Simulation summary

crystal & space group & system & theory & remark & result \\
\hline
Sn$_{2}$In$_{4}$AgLiSr$_{2}$ & Amm2, #38 & superlattice with 1/1 periodicity & vdW-DF-cx & - & average DOS within approximately ±0.4 eV of the Fermi level 0.252 states/eV per atom \\
MoNb$_{2}$ZrS$_{8}$ & Cm, #8 & - & DFT-LDA & - & average DOS within approximately ±0.4 eV of the Fermi level 0.567 states/eV per atom \\
AuSn & P6/mmm, #191 & superlattice with 2/2 periodicity & DFT-LDA & - & average DOS within approximately ±0.4 eV of the Fermi level 0.482 states/eV per atom \\
AlAg & P2$_{1}$/m, #11 & - & HSE06 hybrid DFT & - & average DOS within approximately ±0.4 eV of the Fermi level 0.211 states/eV per atom \\
CdZnS$_{2}$ & P4/mmm, #123 & superlattice with 1/1 periodicity & TPSS & - & average DOS within approximately ±0.4 eV of the Fermi level 0.203 states/eV per atom \\
Zn$_{2}$CoMn & P4/mmm, #123 & - & DFT (PBEsol) & - & average DOS within approximately ±0.4 eV of the Fermi level 0.690 states/eV per atom; spin polarisation near the Fermi level -47.41 %; maximum spin magnetic moment on a single atom 3.044 μB; orbital magnetic moment μ$_{L}$ of the most magnetic species 0.015 μB; G$_{VRH}$ 56.63 GPa; E$_{VRH}$ 150.2 GPa \\
Tl$_{2}$Zn$_{4}$NbTa & P4/mmm, #123 & superlattice with 2/2 periodicity & r2SCAN meta-GGA & - & average DOS within approximately ±0.4 eV of the Fermi level 0.265 states/eV per atom \\
TiCr$_{2}$Te$_{2}$Se$_{2}$ & Cm, #8 & superlattice with 1/1 periodicity & DFT (PBEsol) & - & average DOS within approximately ±0.4 eV of the Fermi level 0.600 states/eV per atom; spin polarisation near the Fermi level 30.32 %; maximum spin magnetic moment on a single atom 3.156 μB \\
GaSc$_{2}$S & P6$_{3}$/mmc, #194 & - & HSE06 hybrid DFT & - & average DOS within approximately ±0.4 eV of the Fermi level 0.390 states/eV per atom \\
InBi & P21/m & 2 + 2 superlattice & r2SCAN meta-GGA & doubtful & average DOS within approximately ±0.4 eV of the Fermi level 0.308 states/eV per atom \\
Pd$_{2}$V & Immm, #71 & - & WC & - & average DOS within approximately ±0.4 eV of the Fermi level 0.849 states/eV per atom \\
CuAu$_{2}$ & Cmcm, #63 & - & r2SCAN meta-GGA & - & average DOS within approximately ±0.4 eV of the Fermi level 0.262 states/eV per atom \\